| crystal | symmetry | case | method | result |
|---|---|---|---|---|
| Cd1 Mg1 O2 | R-3m | - | B3LYP | calculated energy gap 3.35 eV |
| Al1 La1 Zn1 | Imm2 | - | r2SCAN | a 4.674 Å; lattice constant b 7.768 Å; length of lattice vector c 7.604 Å; density 5.564 g cm⁻³; mean nearest-neighbour (NN) spacing 2.820 Å; mean nearest-neighbour (NN) distance of aluminum for a coordination number of 3 2.674 Å |
| B2 Cd1 O6 Si1 | R-3 | on the lattice of CdB2GeO6 | GW (G0W0@r2SCAN) | calculated energy gap 6.10 eV |
| Ca2 P2 Sr1 | P-3m1 | - | HSE06 | calculated energy gap 2.35 eV |
| Ag1 Co1 Ir1 Ni1 | Pmm2 | -1% uniaxial strain along [010] | MS-PBEl | volume per atom 13.6 Å³ per atom |
| Sn3Pt2S8Se2 | P3m1 | -1.5% uniaxial strain along [11-20] | optPBE-vdW | calculated min. direct gap 1.242 eV |
| Ga1 In1 Te5 | Cmc2₁ | - | mTASK | calculated energy gap 1.27 eV |
| La2 O6 Sc1 Y1 | P-6m2 | - | HSE06 | electron band mass 0.52 mₑ |
| C2 Cu1 In1 Ti4 | P-6m2 | - | HSE03 | average DOS within approximately ±0.2 eV of the Fermi level 0.612 states/eV per atom |
| Al1 N3 Zr4 | Pm-3m | - | MACE-MPA-0 (machine-learned potential) | K_0 171 GPa |
| Ga1 In1 S2 Te1 | Cc | - | r2SCAN+D3(BJ) | electron band mass 0.25 mₑ |
| Fe1 Nb1 Ru1 Sc1 | F-43m | - | HSE06 | C44 96.10 GPa; ν (Hill average) 0.257; polycrystalline longitudinal sound velocity 6.558 km/s; v_t (polycrystal) 3.751 km/s; elastic-constant Debye temperature T_D 501.8 K |
| Au1 Rb1 S2 | Pmmm | - | HSE06 | calculated energy gap 1.41 eV |
| In1 N6 Sc5 | P2/m | - | LDA | calculated energy gap 0.42 eV |
| Rh1 Ru1 Ta1 | P6₃/mmc | - | PBEsol | volume per atom 14.8 Å³ per atom |
| S1 Se1 Si1 | P2/m | - | vdW-DF-C09 | largest normal-mode wavenumber at the simulation cell's Brillouin-zone center 519.7 cm-1; energy relative to the composition-weighted average of SiS₂ and SiSe₂ in their P-3m1 forms 17.79 meV/atom |
| Cl1 La1 Te1 | Pnma | - | HSE06 | calculated energy gap 1.59 eV |
| HfZrN2O | I4mm | at 9 GPa | r2SCAN | volume per atom 16.7 Å³ per atom |
| Bi1 K1 Te2 | R-3m | - | PBEsol | calculated min. direct gap 1.265 eV |
| Al1 C1 Nb3 | Pm-3m | - | PBEsol | K_0 201 GPa |
| N2 Ta1 W1 | Pmn2₁ | - | HSE06 | average DOS within approximately ±0.2 eV of the Fermi level 0.372 states/eV per atom |
| TeS | P1 | -2% biaxial strain in the (001) plane | PBEsol | longest center-to-vertex distance in the Te coordination polyhedron 2.575 Å; strain perpendicular to the (001) plane 1.327 % |
| K2 O4 Rb1 Re1 | I-4 | +0.8% biaxial strain in the (001) plane | PBEsol | volume per atom 19.3 Å³ per atom |
| Nb1 Pd1 S4 Se2 Ta1 | Cm | - | r2SCAN+D3(BJ) | heat of formation -0.97 eV per atom |